Simulation summary

Calculations on the transition state of the gas-phase ligand exchange Ru(C2H5)Cp(CO)2 + BCl3 → RuCpCl(CO)2 + BCl2CH2CH3 (singlet path) with ωB97X-D3(BJ) yield a length of the forming B–C bond of 1.60 Å and a Mayer bond order of the developing boron–carbon bond of 1.03.
With ωB97X-D3(BJ), we obtain for the gas-phase formation of CH3B(CH3)PH2 and CH4 from B(CH3)3 and PH3 by protonolysis a B–C bond distance (reacting bond, first reactant) of 1.58 Å, a B-C Mayer BO (reacting bond, reactant 1) of 1.19, a q_Hirshfeld(B) in the first reactant of 0.20 e, a length of the reacting H–P bond in the second reactant of 1.42 Å and a second-reactant Mayer bond order for the H–P bond that undergoes reaction of 0.98.